Simulation summary

With DFT (r2SCAN), we obtain for the neutral Oᵢ defect in In₄Te₃ (tetraindium tritelluride) (R-3m, No. 166) (calculated in a cell of 28 atoms) a mean density of states in a window of roughly ±0.4 eV centred on EF of 0.390 states/eV per atom.